Calculated properties

[MACE-MPA-0 (machine-learned potential)] (100) Sr2ScO3Cl surface (P4/nmm, no. 129), 6.1-Å-thick slab: surface energy = 0.76 J/m²